Calculated properties

Calculations on ordered Ba$_{0.5}$Ca$_{0.5}$O (space group R$\bar{3}$m, no. 166) with PBEsol yield an enthalpy of formation of -2.10 eV atom⁻¹.

Calculations on ordered PbS$_{0.5}$Se$_{0.5}$ (space group C2/m, no. 12) with PBEsol yield an enthalpy of formation of -0.56 eV atom⁻¹.

With LDA, we obtain for HfVN2 (space group P4/mmm) (remark: doubtful: it includes the strain energy of another functional's geometry) an enthalpy of formation of -1.69 eV atom⁻¹.

With PET-MAD-S 1.6 (machine-learned potential), we obtain for Nb$_2$S$_5$ (space group I4/mmm, no. 139) an enthalpy of formation of -0.60 eV atom⁻¹.

Calculations on Mn$_4$BaB (space group Pnma, no. 62) with PBE yield an enthalpy of formation of 0.38 eV atom⁻¹.

With PBE, we obtain for BaSrZr2O6 (space group Amm2) (remark: doubtful: it includes the strain energy of another functional's geometry) an enthalpy of formation of -3.27 eV atom⁻¹.

With r²SCAN, we obtain for GaInSc$_3$N$_5$ (space group Cm, no. 8) (remark: doubtful: it includes the strain energy of another functional's geometry) an enthalpy of formation of -1.31 eV atom⁻¹.

With rev-vdW-DF2, we obtain for Zn$_3$HgS$_2$Te$_2$ (space group P3m1, no. 156) an enthalpy of formation of -0.51 eV atom⁻¹.

Calculations on AuLi (space group P2/m, no. 10) with PBEsol yield an enthalpy of formation of -0.43 eV atom⁻¹.

Calculations on Fe$_3$Rb$_2$Ge$_5$O$_{14}$ (space group P$\bar{1}$, no. 2) with PBE+U yield an enthalpy of formation of -2.00 eV atom⁻¹.

Calculations on Al$_5$InAs$_6$ (space group P3m1, no. 156) with rev-vdW-DF2 yield an enthalpy of formation of -0.45 eV atom⁻¹.

Calculations on Ga$_3$Fe$_{14}$Nd$_2$C$_2$ (space group C2/m, no. 12) with PBE yield an enthalpy of formation of -0.10 eV atom⁻¹.

With PET-MAD-S 1.6 (machine-learned potential), we obtain for AgKSiF$_6$ (space group F$\bar{4}$3m, no. 216) an enthalpy of formation of -2.91 eV atom⁻¹.

With MS2, we obtain for ordered In$_{0.5}$Ga$_{0.5}$Sb (space group P3m1, no. 156) (remark: doubtful: it includes the strain energy of another functional's geometry) an enthalpy of formation of -0.07 eV atom⁻¹.

With PET-OMat-S (machine-learned potential), we obtain for NbTa$_2$CN$_2$ (space group P$\bar{6}$m2, no. 187) an enthalpy of formation of -0.92 eV atom⁻¹.

With PBEsol, we obtain for BiTl$_3$SbCl$_9$ (space group P3m1, no. 156) (remark: doubtful: it includes the strain energy of another functional's geometry) an enthalpy of formation of -0.96 eV atom⁻¹.